Calculated properties

[r2SCAN + T-matrix and Boltzmann transport] 4H-carborundum, B dopant on a C site (B_C), 4H polytype, quasi-cubic (k) C site, neutral, 1 unpaired electron, averaged over directions (remark: this method missed its lab check; leaves out scattering by the defect's spin or reorientation; rough, as its electronic state depends on the k-points; the force constants are rough): defect concentration n_d that lowers κ_L by 10% at 300 K = 6.5e+18 cm⁻³, defect concentration n_d that lowers κ_L by 50% at 300 K = 9.8e+19 cm⁻³
[HSE06 (partly with r2SCAN force constants) + T-matrix and Boltzmann transport] cubic diamond (carbon), substitutional Ni impurity (Ni_C), charge +1, 1 unpaired electron, no free-carrier scattering (remark: the same calculation in r2SCAN missed its lab check on dopants that give free carriers; leaves out scattering by the defect's spin or reorientation; rough, as its spin state depends on the k-points; rough, as a distortion around the defect is nearly unstable): defect concentration n_d that lowers κ_L by 10% at 300 K = 5.6e+17 cm⁻³, defect concentration n_d that lowers κ_L by 50% at 300 K = 9.5e+18 cm⁻³